{"compound": "AlYO3", "space_group": "R-3c, rhombohedral", "system": "biaxial ε_∥ = +1%, (0001) plane", "method": "GGA-PBEsol", "min. optical phonon freq. at Γ (imag. as negative) [1/cm]": 42.84}
{"compound": "YPtBi", "space_group": "F-43m", "method": "CHGNet 0.3.0+D3(BJ) (machine-learned potential)", "min. optical phonon freq. at Γ (imag. as negative) [1/cm]": 73.58}
{"compound": "In2Au3Sb", "space_group": "C2/m, monoclinic", "method": "PET-OMAD-S (machine-learned potential)", "min. optical phonon freq. at Γ (imag. as negative) [1/cm]": -30.74}
{"compound": "TaCo2Li3O6", "space_group": "C2/m, monoclinic", "method": "MACE-MPA-0 (machine-learned potential)", "min. optical phonon freq. at Γ (imag. as negative) [1/cm]": 56.68}
{"compound": "Zn2NBr", "space_group": "P3m1, trigonal", "system": "at the lattice parameters of Zn2NI", "method": "PBE+D3(BJ)", "min. optical phonon freq. at Γ (imag. as negative) [1/cm]": 67.46}
{"compound": "Cs2TaNbO6", "space_group": "P4/mmm", "method": "MACE-MPA-0 (machine-learned potential)", "min. optical phonon freq. at Γ (imag. as negative) [1/cm]": -340.5}
{"compound": "Lu3GeN3O2", "space_group": "Fmm2, orthorhombic", "method": "MACE-MPA-0 (machine-learned potential)", "min. optical phonon freq. at Γ (imag. as negative) [1/cm]": -71.41}
{"compound": "VTi2HfO8", "space_group": "Cm, monoclinic", "method": "PET-OMat-S+D3(BJ) (machine-learned potential)", "min. optical phonon freq. at Γ (imag. as negative) [1/cm]": 77.49}
{"compound": "ordered Ta0.5Nb0.5P", "space_group": "Imm2, orthorhombic", "system": "biaxial ε_∥ = +0.8%, (001) plane", "method": "GGA-PBE", "min. optical phonon freq. at Γ (imag. as negative) [1/cm]": 153.3}
{"compound": "orthorhombic NbKO3", "system": "strained +0.75% in shear between [100] and [010]", "method": "GGA-PBEsol", "min. optical phonon freq. at Γ (imag. as negative) [1/cm]": -46.61, "average ε_∞": 5.580, "orientationally averaged refractive index in the long-wavelength limit": 2.362, "measured": "unstrained NbKO3 (Amm2): electronic permittivity 4.69, refractive index 2.33 (at 633 nm)"}
{"compound": "TaAl", "space_group": "P-6m2", "method": "EAM (force field)", "remark": "doubtful: it relaxed to a cell whose proportions differ from the given one's by over 8%", "min. optical phonon freq. at Γ (imag. as negative) [1/cm]": -39.06}
{"compound": "wurtzite GaP", "space_group": "P63mc", "system": "-1% biaxial strain in the (10-10) plane", "method": "GGA-PBEsol", "min. optical phonon freq. at Γ (imag. as negative) [1/cm]": 71.03}
{"compound": "ordered Si0.5Ge0.5", "space_group": "I-4m2, tetragonal", "system": "under uniaxial strain of +1% in the [110] direction", "method": "GGA-PBEsol", "min. optical phonon freq. at Γ (imag. as negative) [1/cm]": 78.28}
{"compound": "IrSb3", "space_group": "Im-3, cubic", "method": "SevenNet-0 (machine-learned potential)", "min. optical phonon freq. at Γ (imag. as negative) [1/cm]": 51.33}
{"compound": "AlNiCo", "space_group": "I4mm, tetragonal", "method": "SevenNet-l3i5 (machine-learned potential)", "remark": "doubtful: it relaxed to a cell whose proportions differ from the given one's by over 8%", "min. optical phonon freq. at Γ (imag. as negative) [1/cm]": 186.9}
{"compound": "rock-salt CaSe", "space_group": "Fm-3m", "system": "-1.2% uniaxial strain along [111]", "method": "GGA-PBEsol", "min. optical phonon freq. at Γ (imag. as negative) [1/cm]": 182.7, "average ε_∞": 5.858, "orientationally averaged refractive index in the long-wavelength limit": 2.420, "linear birefringence (e-ray index minus o-ray index)": -0.004, "measured": "unstrained CaSe (B1, Fm-3m): refractive index 2.274 (at 589 nm); unstrained CaSe (rock-salt, Fm-3m): electronic permittivity 5.1"}
{"compound": "CsNaGeBr6", "space_group": "F-43m, cubic", "method": "GGA-PBEsol", "min. optical phonon freq. at Γ (imag. as negative) [1/cm]": -30.58}
{"compound": "Cd2CaP2", "space_group": "P-3m1, trigonal", "method": "PET-OMAD-S (machine-learned potential)", "min. optical phonon freq. at Γ (imag. as negative) [1/cm]": 75.11}
{"compound": "Mg2SiO4", "space_group": "P-3m1, trigonal", "method": "PET-OMat-S+D3(BJ) (machine-learned potential)", "min. optical phonon freq. at Γ (imag. as negative) [1/cm]": 137.8}
{"compound": "Ge2Ga2Se5", "space_group": "P-3m1, trigonal", "method": "DFT-LDA", "min. optical phonon freq. at Γ (imag. as negative) [1/cm]": -59.28}
{"compound": "Os2TaMgC4", "space_group": "P4mm, tetragonal", "method": "PET-OMAD-S (machine-learned potential)", "min. optical phonon freq. at Γ (imag. as negative) [1/cm]": -25.34}
{"compound": "MgCaNF", "space_group": "I-4m2, tetragonal", "method": "PET-MAD-S 1.6 (machine-learned potential)", "min. optical phonon freq. at Γ (imag. as negative) [1/cm]": 37.53}
{"compound": "Al5NiTi2", "space_group": "P2, monoclinic", "method": "MACE-MPA-0 (machine-learned potential)", "min. optical phonon freq. at Γ (imag. as negative) [1/cm]": -46.18}
{"compound": "wurtzite ZnS", "space_group": "P6_3mc, hexagonal", "system": "biaxial ε_∥ = -1%, (0001) plane", "method": "PET-MAD-S 1.6 (machine-learned potential)", "min. optical phonon freq. at Γ (imag. as negative) [1/cm]": 68.95}